DFT results

| Crystal | Space group | Theory | Incompressibility [GPa] |
|---|---|---|---|
| Bi2 Cd1 K2 Sr1 | P-4m2 | PET-OMAD-S (machine-learned potential) | 18 |